Simulation summary

When Hg<sub>Ga</sub> in InGaZnO<sub>4</sub> in #10 (Ga and Zn ordered in rows, charge 0, spin 1/2, about Cs symmetry, nucleus: O with 1 Ga at 1.85 Å, 2 Zn at 1.95 to 2.18 Å and 1 Hg at 2.21 Å, 2.88 Å from the atom with the most spin, mean of 2 alike) is calculated with PBEsol on HSE06 geometries, the isotropic ¹⁷O hyperfine coupling a is -11.2 MHz, the axial ¹⁷O hyperfine coupling b (A∥ = a + 2b) is -16.0 MHz, the quadrupole coupling eQVzz/h of ¹⁷O is 3.61 MHz and the net spin on the atom (in its Voronoi cell) is 0.098 electrons.